Simulation summary

Formula	Space group	Case	Functional	Remark	ΔE_f [eV atom⁻¹]	lab value
ordered In₀.₅Ga₀.₅P	Pmc2₁	-	PET-OMat-S (machine-learned potential)	-	-0.3	-
NbTi₃Si₈	Amm2	-	DFT-PBEsol	-	-0.6	-
ordered Mg₀.₅Zn₀.₅Te	R3m	-	MACE-MPA-0+D3(BJ) (machine-learned potential)	-	-0.6	-
TeSe	C2	-	DFT-PBEsol	-	0.0	-
Co3Al2Fe	P-3m1	-	r2SCAN+rVV10	doubtful: it includes the strain energy of another functional's geometry	-0.4	-
Ge3Si7	Imm2	-	WC	doubtful: it includes the strain energy of another functional's geometry	0.0	-
NbTaAlScO₈	P2	-	DFT-PBE	doubtful: it includes the strain energy of another functional's geometry	-3.0	-
Ta3NbV2N6	P321	-	DFT-PBEsol	-	-1.3	-
B1 CsI	-	-	DFT (LDA)	-	-2.0	CsI (Pm-3m): formation enthalpy = -337 kJ/mol (298 K)
PdPb2	I4/mcm	-	DFT-PBE	-	-0.2	-
NbTi₂Hf₂C₂N₃	Imm2	-	DFT (r2SCAN)	-	-1.5	-
ordered Pt₃Si₁.₅Ge₀.₅	C2/m	-	DFT (r2SCAN)	doubtful: it includes the strain energy of another functional's geometry	-0.6	-
rock-salt HfN	Fm-3m	-	DFT-PBE	-	-1.8	formation enthalpy = -369.4 kJ/mol (NaCl type)
Sn2Ge2TeSe7	-	sheet	r2SCAN+D3(BJ)	doubtful: it includes the strain energy of another functional's geometry	-0.2	-
β-MnNi	-	-	vdW-DF-cx	-	0.0	-
Pt₃Se₄Te₂	C2/m	-	DFT-PBE	-	-0.4	-